## Gd7FeI12 [R-3]
r2SCAN+rVV10 results
average volume per atom: 36.5 A^3/atom

## OsO3 [Fd-3m]
DFT (r2SCAN) results
ρ_calc: 6.18 g/cm3
decomposition energy ΔEd (compound minus competing phases): 91 meV atom⁻¹
E_coh per atom: 5.12 eV atom⁻¹
DOS at the Fermi level: 0.36 per eV per atom

## YTi2Si2 [I4/mmm]
DFT (r2SCAN) results
total magnetic moment per atom: 0.00 μ_B/atom

## LiTlCl4 [C2/m]
hybrid DFT (HSE06) results
calculated bandgap energy: 3.25 eV

## rock-salt MnO, double counting: following, kelvin: 600
PBEsol+DMFT at 600 K results
magnetic-ion contribution to the states at the poorer edge of the DMFT gap (0 if there is no gap or a wide band sets it): 0.0 %
mean persistent Mn moment (DMFT): 4.8 μ_B

## Ba3Co3O8 [P-3m1], transition: Curie
r2SCAN+U fit to orders, Monte Carlo results
Curie temperature from energy mapping: 278 K

## La2OsO5 [I4/m]
DFT (PBE) results
average volume per atom: 15.3 A^3/atom

## Mn2GeTe3 [Pmn21]
hybrid DFT (HSE06) results
calculated bandgap energy: 0.83 eV

## LuBr3 [R-3]
HSE06+D3 results
enthalpy of formation: -2.03 eV atom⁻¹

## MoO2Cl2·H2O [Pmn21]
r2SCAN+D4 results
enthalpy of formation: -1.44 eV atom⁻¹
measured: MoO2Cl2(H2O) (phase not stated): formation enthalpy -245.4 kcal/mol (298 K)

## MnB2O4 [C2]
r2SCAN+U results
total magnetic moment per atom: 0.00 μ_B/atom

## NaHg2O2Br [C2/c]
hybrid DFT (HSE06) results
calculated smallest direct gap: 3.66 eV